Simulation summary

Compound  Space group  Case  Theory  Result  observed
Rb2Li2CaZnSe4  C222  -  DFT (PBEsol)  hole mass (harmonic mean over directions) 0.921 m_e; shear modulus (Hill average) 10.10 GPa; Young's modulus (Hill average) 26.11 GPa; Poisson's ratio (Hill average) 0.292; longitudinal speed of sound in a polycrystal 3.025 km/s  -
SbSeI  P63mc  -  r²SCAN+D3(BJ)  computed band gap 1.4 eV  SbSeI (Pnma): optical gap 1.63 eV (optical absorption)
WTiSe3Te  P3m1  -4.5% biaxial strain in the (0001) plane  r²SCAN-L  density of states within about 0.4 eV of the Fermi level 0.431 states/eV per atom  -
mercury gallium bromide (HgGaBr₄)  P-1, triclinic  at 1.5 GPa  GW (G0W0@r²SCAN)  computed smallest direct gap 4.280 eV  -
manganese arsenide (MnAs₂)  Pnnm, orthorhombic  -  DFT (PBEsol)  lattice constant a 5.347 Å; lattice constant b 6.034 Å; lattice constant c 2.850 Å; density 7.396 g/cm³; mean distance to the nearest neighbour 2.366 Å  -
InGa₄N₃As₂  R3m, rhombohedral  -  DFT (PBEsol)  volume 16 Å³ per atom  -
MgCN₂  R-3m, rhombohedral  at 12 GPa  DFT (PBEsol)  lowest optical phonon at the zone centre (negative if imaginary) 295.1 cm⁻¹  -
Y3Ni2CuAl3  P-62m  -  r2SCAN meta-GGA  density of states within about 0.2 eV of the Fermi level 0.640 states/eV per atom  -